{"compound": "the reaction NiCp(NO)(g) + 2 Al(CH3)3(g) + H2(g) → NiAl(s) + AlCp(g) + CO(g) + 1/2 N2(g) + 5 CH4(g)", "method": "r2SCAN+rVV10//rev-vdW-DF2", "remark": "this method missed its lab check, putting depositions too far uphill", "electronic reaction energy [eV]": -4.28, "reaction free energy with each gas at 1 bar (200 °C) [eV]": -5.86, "reaction free energy with each gas at 1 bar (300 °C) [eV]": -6.20, "reaction free energy with each gas at 1 bar (400 °C) [eV]": -6.53}
{"compound": "reaction Ni(iPr-dad)2(g) + 2 SiH2Cl2(g) → NiSi2(s) + 2 iPr-dad(g) + 4 HCl(g)", "system": "iPr-dad: 1,4-diisopropyl-1,4-diazabutadiene", "method": "r2SCAN+rVV10//rev-vdW-DF2", "remark": "this method missed its lab check, putting depositions too far uphill", "electronic reaction energy [eV]": 2.82, "reaction free energy with each gas at 1 bar (200 °C) [eV]": 0.50, "reaction free energy with each gas at 1 bar (300 °C) [eV]": 0.05, "reaction free energy with each gas at 1 bar (400 °C) [eV]": -0.40}
{"compound": "the reaction 6 Ni(s) + B2H6(g) → 2 Ni3B(s) + 3 H2(g)", "method": "optB88-vdW//rev-vdW-DF2", "remark": "not checked against measurements", "electronic reaction energy [eV]": -1.85, "reaction free energy with each gas at 1 bar (200 °C) [eV]": -3.25, "reaction free energy with each gas at 1 bar (300 °C) [eV]": -3.47, "reaction free energy with each gas at 1 bar (400 °C) [eV]": -3.70}
{"compound": "reaction MoOCl4(g) + 4/7 (CH3)2NNH2(g) → Mo(s) + 4/7 HCN(g) + 4/7 CO(g) + 2/7 N2(g) + 3/14 O2(g) + 4 HCl(g)", "method": "optB88-vdW//rev-vdW-DF2", "remark": "this method missed its lab check, putting depositions too far uphill", "electronic reaction energy [eV]": 3.96, "reaction free energy with each gas at 1 bar (200 °C) [eV]": 0.73, "reaction free energy with each gas at 1 bar (300 °C) [eV]": 0.16, "reaction free energy with each gas at 1 bar (400 °C) [eV]": -0.41}